First-principles data

a Ge vacancy near the interface of GeO2 on Ge(001), 0.1 Å into the amorphous GeO2 from interface 2, at a site bonded to 1 Ge + 3 O; HISS (remark: one site in one model; one charge is only metastable; includes a wider rearrangement of the stack; not converged with the cell's size; the same calculation in HSE06 missed its lab check); energy of the +2/0 charge transition level above the valence-band maximum of germanium: -0.51 eV
H interstitial close to the Ge(001)/SiO$_{2}$ interface, site in a-SiO$_{2}$ at 2.4 Å from interface no. 2, bound to 1 O in the +1 state and to 1 H in the -1 state; TASK (remark: one site in one model; one charge is only metastable; the defect moves or rebonds away from this site; the same calculation in HSE06 missed its lab check); energy of the 0/-1 charge transition level above the valence-band maximum of germanium: -0.23 eV
germanium vacancy (V_Ge) in the vicinity of the Ge(001)-HfO$_{2}$ interface, in Ge, 3.2 Å from interface 1 (upper Ge(001) face in contact with HfO$_{2}$), site coordinated by 4 Ge; r²SCAN (remark: one site in one model; one charge is only metastable; includes a wider rearrangement of the stack; an unsure charge correction; the same calculation in HSE06 missed its lab check); energy of the +4/+3 charge transition level above the valence-band maximum of germanium: -0.29 eV; energy of the +3/+2 charge transition level above the valence-band maximum of germanium: -0.14 eV; energy of the +2/+1 charge transition level above the valence-band maximum of germanium: 0.42 eV; energy of the +1/0 charge transition level above the valence-band maximum of germanium: 0.53 eV